{"compound": "In-Zn-O in the amorphous phase (In:Zn at. ratio 1:3)", "system": "Zn atom (bonded to 4 O at 1.90 to 2.03 Å) (the highest in coupling of 4 such), quenched structure 5, no defects", "method": "r2SCAN with semicore states", "remark": "such values missed their lab check; a learned potential made the glass", "⁶⁷Zn C_Q [MHz]": 35.3}
{"compound": "InGaZnO4 with an amorphous structure", "system": "O atom (neighbours Ga at 1.83 Å (which has 4 O), Zn at 1.93 Å (4 O), Zn at 1.98 Å (5 O); 3.64 Å from the defect) at an O vacancy with one H 4.0 Å away (charge -1; as H on metal; the missing O was bonded to 1 In, 1 Ga and 1 Zn; the metals nearest to the vacant site are Ga at 1.4 Å, In at 1.7 Å, Zn at 2.2 Å, Zn at 3.3 Å and In at 3.5 Å)", "method": "r2SCAN ΔSCF", "remark": "not checked against measurements; a learned potential made the glass; metals trap two of the electrons, and in HSE06 such forms are almost never as stable as charge +1; without the cell's charged background, about 0.2 eV higher per unit of positive charge", "O 1s XPS binding energy shift vs. the mean over O atoms in the defect-free film [eV]": -0.21}
{"compound": "cubic diamond (C)", "system": "substitutional tin adjacent to substitutional magnesium, charge +2, spin 1, about C3v symmetry, nucleus: C with 3 C at 1.50 to 1.51 Å and 1 Sn at 2.01 Å, with the most spin, mean of 3 alike", "method": "r2SCAN on HSE06 geometries", "remark": "probably depends on the cell's size", "Voronoi spin population of the atom [electrons]": 0.199}
{"compound": "Si on Al's site near the interface of amorphous Al2O3 on amorphous InGa3Zn2O8", "system": "0.3 Å into the amorphous InGa3Zn2O8 from interface 1, at a site bonded to 5 O, Fermi level at the VBM of amorphous InGa3Zn2O8, against Si and fcc Al", "method": "hybrid DFT (HSE06)", "remark": "one site in one model; a hybrid's energy for a metal is a doubtful reference; not checked against measurements", "defect formation energy E_f for q = +1 [eV]": -2.49}
{"compound": "*HCHO → *CH2 + *O on Ir(111) predosed with chlorine to 7.8 atoms nm⁻²", "system": "lateral cell area: 1.03 nm²", "method": "harmonic transition-state theory on r2SCAN+rVV10//rev-vdW-DF2", "remark": "the same calculation in rev-vdW-DF2 missed its lab check on clean surfaces' barriers; the layer rearranges into a higher form than its reference, and a lower one may exist; the barrier may be too high, as the path starts above the reactants' lowest state; the search may have missed a lower arrangement of the layer; a lower path, on which other bonds change too, may exist", "base-10 logarithm of the per-site reverse rate constant in s⁻¹ at 300 °C and unit coverages": -0.8}
{"compound": "shorted PbZr0.5Ti0.5O3-based FeCAP (P4mm phase, (001) orientation) with Ni(001) electrodes", "system": "17 cation planes thick, ending in (Zr,Ti)O2, ordered alloy, fcc Ni strained to fit the film, abrupt single-domain model, planes counted from the interface that the polarization points away from", "method": "r2SCAN+rVV10", "remark": "not checked against measurements", "out-of-plane polar displacement of cations relative to anions in cation layer 1 [angstrom]": 0.29, "out-of-plane polar displacement of cations relative to anions in cation layer 2 [angstrom]": 0.35, "out-of-plane polar displacement of cations relative to anions in cation layer 3 [angstrom]": 0.30, "out-of-plane polar displacement of cations relative to anions in cation layer 4 [angstrom]": 0.39, "out-of-plane polar displacement of cations relative to anions in cation layer 5 [angstrom]": 0.30, "out-of-plane polar displacement of cations relative to anions in cation layer 6 [angstrom]": 0.39}
{"compound": "OH-terminated α-cristobalite SiO2(101) with 4.9 single Si-OH groups per nm²", "system": "band of the bend of OH bonded to Hf and Si (the higher in wavenumber of 2 such; one mode per cell) at the reacting site after the step Hf-O-H* + InMe3 → Hf-O-InMe2* + CH4 (earlier: HfCl4 binds at O-H and loses Cl as HCl, then H2O replaces the grafted group's Cl with OH, releasing HCl (three times)), A_cell = 1.6 nm²", "method": "r2SCAN+rVV10", "remark": "such values missed their lab check in r2SCAN+rVV10; the product may have lower forms", "harmonic normal-mode frequency [cm-1]": 983}
{"compound": "amorphous Si3N4 terminated with 4.3 F and 4.3 NH per nm²", "system": "N atom (bonded to 2 C, and to Si of the surface) of intact adsorbed pyridine, adsorbate coverage of 0.86 per nm²", "method": "r2SCAN ΔSCF on r2SCAN+rVV10 geometries", "remark": "its lab check passed, but had no case like this; one small patch, and a learned potential made the glass; the surface is metastable, as it has a lower form", "initial-state term of ΔE_B(N 1s) relative to the substrate line [eV]": 2.68}
{"compound": "hydroxylated (-111) surface of monoclinic HfO2 with 2.3 terminal OH/nm² and 2.3 bridging OH/nm²", "system": "band of the skeletal bend at Mo bonded to Cl and four O (mixed with the skeletal bend at Hf bonded to seven O; one mode per cell) at the reacting site after the step O-H* + MoO2Cl2 → O-MoO2Cl* + HCl, A_cell = 1.3 nm²", "method": "DFT (PBEsol)", "remark": "such values missed their lab check in r2SCAN+rVV10; the product may have lower forms; less sure, as it couples to atoms that were held", "harmonic normal-mode frequency [cm-1]": 299}
{"compound": "In-Zn-O in the amorphous phase (In:Zn at. ratio 5:1)", "system": "In atom (with a share of the trapped electrons; neighbours O at 2.13, 2.13, 2.23 and 2.33 Å; nearest metal In at 2.85 Å; 3.5 Å from the defect) at interstitial H (charge -1; as a hydroxyl; nearest metals Zn at 2.5 Å, In at 2.6 Å, In at 2.9 Å, In at 2.9 Å and In at 3.0 Å)", "method": "HSE06 on r2SCAN geometries", "remark": "such values missed their lab check, which had only other elements; a learned potential made the glass; it may ionize in a larger cell; metals trap two of the electrons, and in HSE06 such forms are almost never as stable as charge +1; the sign means little, as η is near 1", "¹¹⁵In quadrupolar coupling constant C_Q [MHz]": -241, "EFG asymmetry parameter η": 0.93}
{"compound": "HfSiO4", "space_group": "I41/amd", "system": "Al on Si's site next to Ti on Hf's site, charge +2, spin 3/2, about C1 symmetry, nucleus: Ti with 7 O at 1.93 to 2.30 Å, part of the defect, 4.64 Å from the atom with the most spin", "method": "DD-PBE0 on HSE06 geometries", "remark": "transition-metal guests' couplings missed their lab check; the orbital term is left out, and may be large", "A_dip(⁴⁷Ti) (A∥ = A_iso + 2A_dip) [MHz]": 0.08}
{"compound": "hydroxylated α-Al2O3(0001) (15.3 bridging OH/nm²)", "system": "surface O atom (bonded to H and 2 Al, and to Al of the adsorbate; donating 2 H bonds to O; 0.2 Å above the adsorbate-free surface's top heavy atom) beside intact adsorbed Al(iBu)3, adsorbate coverage of 0.73 per nm²", "method": "r2SCAN on r2SCAN+rVV10 geometries", "Bader atomic charge q(O) in the electronic ground state [e]": -1.56, "Bader charge of O with the core hole (hole charge included) [e]": -0.97}
{"compound": "oxygen interstitial close to the amorphous Al2O3/amorphous In3GaZn2O8 interface", "system": "2.4 Å into amorphous In3GaZn2O8 from interface 1, bonded to 2 Ga + 1 O at charge +2 and to 2 Ga + 1 Zn at charge -2", "method": "hybrid DFT (HSE06)", "remark": "one site in one model; a metastable level; the glass itself may hold the carrier; not converged with the cell's size; its depth differs with its charge; this method missed its lab check; includes rebonding", "ε_vert(-1→-2) − E_VBM(a-In3GaZn2O8) [eV]": 3.11, "relaxation energy after the vertical transition from charge -1 to -2 [eV]": 2.18, "configuration coordinate displacement ΔQ for the -1/-2 transition [amu^½ Å]": 29.1}
{"compound": "In-Zn-O in the amorphous phase (In:Zn at. ratio 1:2)", "system": "O atom (neighbours Zn at 2.01 Å (which has 4 O), Zn at 2.01 Å (4 O), Zn at 2.04 Å (4 O), In at 2.21 Å (6 O)), non-defective cell, melt-quench realization 7, spectrum broadened by 1 eV, photon energies calibrated using the experimental ZnO peak", "method": "r2SCAN with a full core hole", "remark": "not checked against measurements; a learned potential made the glass", "O K-edge peak absorption cross section (single peak) [Mb]": 1.19}
{"compound": "subsurface interstitial N under the Si-terminated ZrSi2(021) surface", "system": "axes c < a < b, the most weakly bound atom of an adsorbed layer of 4.9 N atoms/nm² (3 per cell), with the others left on the surface, most stable site up to 2.58 Å deep", "method": "BEEF-vdW on rescaled rev-vdW-DF2 geometries", "remark": "the same calculation in rev-vdW-DF2 missed its lab check on pure metals", "energy difference ΔE with respect to N at the surface adsorption site [eV]": 0.20}
{"compound": "in-diffusion of F at Mo/Si-terminated tetragonal MoSi2(110)", "system": "the most weakly bound atom of an adsorbed layer of 9.3 F atoms/nm² (5 per cell), with the others left on the surface, from its most stable site on the surface to that 2.15 to 4.3 Å deep", "method": "rev-vdW-DF2", "remark": "not checked against measurements; metastable, as a structure with a displaced host atom lies lower; a lower route may have been missed; the saddle leads to a state with another adatom moved; not the effective barrier, as the route passes a lower minimum that would trap the atom", "energy of the saddle point relative to the starting site, without zero-point energy [eV]": 4.57}
{"compound": "adsorbate-free (100) surface of Si0.5Ge0.5 with p(2×2)-ordered tilted dimers", "system": "P atom (bonded to 3 H, and to Si of the surface) of intact adsorbed PH3, adsorbate coverage of 0.82 per nm²", "method": "HSE06 ΔSCF on r2SCAN+rVV10 geometries", "remark": "its lab check passed, but had no case like this; one random arrangement of the alloy", "P 2p3/2 core ionization energy (relative to the vacuum level of the surface with no adsorbate, calibrated using one experimental peak) [eV]": 136.84}
{"compound": "In-Ga-Zn oxide (amorphous, 1:3:6 metal atomic ratio)", "system": "O atom (bonded to 1 Ga and 2 Zn at 1.87 to 2.01 Å), quenched structure 5, no defects", "method": "LAK on r2SCAN geometries", "remark": "such values missed their lab check; a learned potential made the glass", "oxygen-17 quadrupolar coupling C_Q [MHz]": -5.15}
{"compound": "the reaction CHC(O)CHC(O)O* + O* → CC(O)CHC(O)O* + OH* on Rh(100)", "method": "optB88-vdW//rev-vdW-DF2", "remark": "not checked against measurements", "Δ_rE for separately adsorbed species [eV]": -0.02}
{"compound": "CH3 adsorbed on Si-terminated IrSi(011) (axes b < a < c) precovered with 8.9 Cl per nm²", "system": "1.57 nm² cell", "method": "r2SCAN+rVV10//rev-vdW-DF2", "remark": "the same calculation in rev-vdW-DF2 missed its lab check on clean surfaces", "energy of adsorption (negative = exothermic) [eV]": -1.84, "ΔE_ads relative to the clean surface (positive = weaker adsorption) [eV]": 0.87}
{"compound": "Ti2AlN", "space_group": "P63/mmc", "system": "O migration by the interstitial mechanism, in the fastest direction, within the (001) plane", "method": "r2SCAN + harmonic transition-state theory", "remark": "not checked against measurements; one saddle of the network is mostly a move of host atoms, with an assumed prefactor", "base-10 logarithm of the diffusivity D (m²/s) at 100 °C": -28.7, "base-10 logarithm of the diffusivity D (m²/s) at 400 °C": -18.5, "base-10 logarithm of the diffusivity D (m²/s) at 800 °C": -13.7, "Arrhenius activation energy E_a of diffusion at 400 °C [eV]": 1.69, "log10 of the diffusion pre-exponential factor D_0 (m²/s) at 400 °C": -5.8}
{"compound": "Si-O acid-hydrolysis TS2 of the SiO2 cluster model Si(OH)F2-OSiH3 with H3O⁺ in water", "system": "1 further explicit water, etchant at 1 mol/L, associative path; at this point: H transfer", "method": "ωB97M-V/SMD//B3LYP-D4", "Wiberg bond index of the Si–O bond to the leaving group": 0.47, "IAO atomic charge at the Si centre [e]": 2.02, "IAO charge on the leaving O [e]": -0.86}
{"compound": "Ca-doped polar orthorhombic Hf0.75Zr0.25O2 (Pca2₁) with Ca on 6.25% of cation sites and charge-compensating vacancies on 3.12% of O sites", "system": "fully relaxed, one Hf23Zr7Ca2O62 SQS, lowest unconstrained polarization switching pathway found for 32 f.u.", "method": "DFT (r2SCAN)", "remark": "not checked against measurements", "ferroelectric switching energy barrier [meV per formula unit]": 30.9}
{"compound": "α-BeO", "system": "iron substitutional on beryllium", "method": "r2SCAN with HSE06 band edges", "remark": "the carriers may be the host's own; a charge may not be stable; a further charge may be stable; this method missed its lab check", "highest stable defect charge state [e]": 2}